DFT results

* zinc-blende GaAs (F-43m, no. 216), -4.5% equibiaxial strain in (111): GGA-PBEsol (remark: doubtful) ε$_{⊥}$ (normal to the (111) plane) 2.229 %